DFT results

the gas-phase abstraction Cu(P(CH3)3)(acac) + O → Cu(CH3C(O)CHC(CH2)O)(P(CH3)3) + OH, acac: acetylacetonate by PBE0-D3(BJ)//ωB97X-D3(BJ) (remark: the same calculation in ωB97M-V missed its lab check on activation energies; the saddle lies below the separated products) → activation enthalpy at 298 K (from separated reactants, triplet path) -58.5 kJ/mol
clean hexagonal La2O3(0001), band of the C-H stretch of CH3 bonded to N (the 3rd highest in wavenumber of 3 such; one mode per cell) at the reacting site after the step SiMe3(NMe2) → SiMe3* + NMe2*, 1.2 nm² supercell by PBEsol (remark: the product may have lower forms) → mean length of the stretching bonds 1.136 Å
polar orthorhombic (Pca21) HfO2 with Gd on 6.25% of the cation sites and compensating vacancies on 1.56% of the O sites, clamped to the polar phase's (111) plane at +3% biaxial strain, in its own lowest orientation, one quasi-random Hf30Gd2O63 cell by LDA (remark: not checked against measurements; 4f levels left out) → calculated band gap (counting any defect levels) 3.49 eV
AlN(10-10) whose top Al and N atoms carry one OH and one H respectively, after Br has displaced 1.1 OH per nm², surface unit cell of 0.93 nm² by r2SCAN+rVV10 (remark: the starting surface has a lower form) → shift of the vacuum level from the unmodified surface (against the potential deep in the slab) 0.37 eV
(111) surface of MgO, hydroxylated with 13.1 bridging OH per nm², band of the rock of CH3 bonded to N (the 2nd highest in wavenumber of 3 such; 3 modes per cell) at the reacting site after the step O-H* + Hf(NMe2)4 → O-Hf(NMe2)3* + HNMe2, 0.9 nm² supercell by PBEsol (remark: not checked against measurements; the product may have lower forms) → infrared intensity (per cell, field normal to the surface) 5.9 km/mol
cassiterite (SnO2), N_O–H_i complex, charge 0, Cs symmetry, local vibrational mode: the highest of 4, mainly a stretch of N-H by r2SCAN → harmonic wavenumber 3371 cm-1, harmonic wavenumber (D in place of the defect's H) 2459 cm-1, harmonic wavenumber (¹⁵N in place of ¹⁴N at the defect's N) 3364 cm-1
InGaZnO4 (P2/m, no. 10), W_In–V_In complex, Ga and Zn ordered in rows, charge -1, spin 1/2, on the In site with 6 O at a mean 2.19 Å and the In site with 6 O at a mean 2.19 Å, about C1 symmetry, nucleus: In with 6 O at 2.15 to 2.25 Å, 3.35 Å from the atom with the most spin by HSE06 (remark: sensitive to the k-mesh) → quadrupole coupling eQVzz/h of ¹¹⁵In 153 MHz, field-gradient asymmetry η 0.40, net spin on the atom (in its Voronoi cell) 0.015 electrons, net s spin on the atom (in its PAW sphere) 0.013 electrons, net p spin on the atom (in its PAW sphere) 0.004 electrons, net d spin on the atom (in its PAW sphere) 0.001 electrons
Ru(0001)-p(2×2)-O (θ = 1/4, hcp sites), C atom (in C6H6, which has no bond to the surface; bonded to H and 2 C; one of 6 alike) of reacted (benzene)(1,3-cyclohexadiene)ruthenium (split into C6H8Ru (on O and Ru) and C6H6 (with no bond to the surface)), coverage = 0.99/nm2 by r2SCAN+rVV10 (remark: other products may be lower) → bond length C-H 1.08 Å, shortest bond length C-C 1.39 Å, longest bond length C-C 1.40 Å, height above the adsorbate-free surface's top heavy atom 2.1 Å
h-BN, N_B–V_B complex, at the measured lattice, charge 0, spin 1/2, about Cs symmetry, nucleus: B with 3 N at 1.39 to 1.47 Å, 1.39 Å from the atom with the most spin by DD-PBE0 on HSE06 geometries → isotropic ¹¹B hyperfine coupling a -9.74 MHz, axial ¹¹B hyperfine coupling b (A∥ = a + 2b) 3.75 MHz, quadrupole coupling eQVzz/h of ¹¹B 3.66 MHz, net spin on the atom (in its Voronoi cell) -0.004 electrons
single-layer GeS with the SnS-type structure, at -2% strain along the armchair axis with the other axis held, in a form that is relaxed from a start with the two planes slid opposite ways, and the metals close together between the chalcogens, on the polar form's lattice by PBEsol (remark: not checked against measurements) → energy relative to the polar form 124.85 meV per 4-atom cell
monolayer of MoS2, then modified (S replaced by 2 O: 11.5 per nm²), recoil ejection of MoO4 from the surface, kick along the outward normal to the group MoO4 as a whole with ligands that it shared with its neighbours, which has 2 Mo-O and 3 O-Mo bonds to the surface and whose Mo lies 1.85 Å below the highest atom, 1.40 nm² cell at 0 K, one trajectory after a recoil of 24.06 eV, the departing fragment being the kicked atoms with any ligands that hung on them, less any that have broken away by r2SCAN molecular dynamics → force pulling the departing fragment back (at 190.41 fs) 0.97 eV/Å, force pulling the departing fragment back (at 215.84 fs) 1.34 eV/Å
TiSi2(001) (Strukturbericht C54, clean surface), C atom (in C2H6Al; bonded to 3 H and Al) of reacted AlHMe2 (split into C2H6Al (on Si and Ti) and H (on Si and Ti)), coverage = 0.64/nm2 by r2SCAN ΔSCF on r2SCAN+rVV10 geometries (remark: not checked against measurements; the thin slab distorts; the surface is metastable, as it has a lower form; other products may be lower) → core-level C 1s binding-energy shift (relative to C bonded to 3 H and Al in gaseous AlHMe2, after adding the adsorbate-free surface's work function) -1.74 eV, initial-state part of the C 1s shift (relative to C bonded to 3 H and Al in gaseous AlHMe2, after adding the adsorbate-free surface's work function) 0.79 eV, final-state (screening) part of the C 1s shift (relative to C bonded to 3 H and Al in gaseous AlHMe2, after adding the adsorbate-free surface's work function) -2.53 eV